With HSE06 hybrid DFT, we obtain for tetragonal selenium diiodide (SeI2) (#136) a calculated band-gap energy of 1.48 eV.